Calculated properties

- Y3Sc2AlN6 (yttrium scandium aluminum nitride) in P3m1: PET-OMat-S (machine-learned potential) lowest optical phonon at the zone centre (negative if imaginary) 74.60 cm⁻¹
- ordered K0.5Na0.5Ta0.5Nb0.5O3 in Pmmm: SevenNet-l3i5 (machine-learned potential) lowest optical phonon at the zone centre (negative if imaginary) -154.4 cm⁻¹
- ZnPb4SSe4 in I4mm: PET-MAD-S 1.6 (machine-learned potential) lowest optical phonon at the zone centre (negative if imaginary) -123.1 cm⁻¹
- AuScF4 in R-3m: SevenNet-l3i5 (machine-learned potential) lowest optical phonon at the zone centre (negative if imaginary) 53.48 cm⁻¹
- 1T-PtSe2 in P-3m1, -4.5% biaxial strain in the (0001) plane: PBE+D3(BJ) lowest optical phonon at the zone centre (negative if imaginary) 168.5 cm⁻¹
- WSiC2 in P63mc, -1.5% biaxial strain in the (0001) plane: PET-OMat-S (machine-learned potential) lowest optical phonon at the zone centre (negative if imaginary) 54.04 cm⁻¹
- SnGe2O6 in C222: MACE-MPA-0 (machine-learned potential) lowest optical phonon at the zone centre (negative if imaginary) -99.37 cm⁻¹
- TiWO5 (titanium tungsten oxide) in Amm2: PET-OMAD-S (machine-learned potential) lowest optical phonon at the zone centre (negative if imaginary) -354.0 cm⁻¹